DFT results

crystal & symmetry & method & magnetization M [μ_B/atom] \\
\hline
Cs$_{2}$TlAsBr$_{6}$ & Fm$\bar{3}$m, no. 225 & r2SCAN+rVV10 & 0.0 \\
Li$_{4}$MgF$_{6}$ & C2, no. 5 & r2SCAN & 0.0 \\
alpha-LiBO$_{2}$ & - & HSE06 & 0.0 \\
RbOH·H$_{2}$O & Cmc2$_{1}$, no. 36 & rev-vdW-DF2 & 0.0 \\
BaPd$_{4}$PtAs$_{3}$ & Cmcm, no. 63 & r2SCAN & 0.0 \\
LaCrAsO & P4/nmm, no. 129 & r2SCAN & 0.0 \\
OsTiSrKO6 & P4mm & r2SCAN+U & 0.0 \\
CsFeSnS$_{3}$ & Fmm2, no. 42 & r2SCAN+rVV10 & 0.0 \\
Mg2(PO4)F & I41/amd & r2SCAN+U & 0.0 \\
CaNi$_{2}$Pt$_{3}$ & P6/mmm, no. 191 & r2SCAN & 0.0 \\
TaPtZn & P63/mmc & PBE & 0.0 \\
ScMoBr$_{6}$ & Pmma, no. 51 & r2SCAN+U & 0.0 \\